First-principles data

## Pb(110)/1L-MoS2 contact
r2SCAN+rVV10 results
unrelaxed interfacial cleavage energy: 0.448 J m-2
vertical separation d_z at the interface: 2.964 angstrom
work function Φ of the contact: 3.750 eV
E_vac(with sheet) − E_vac(without sheet): 0.776 eV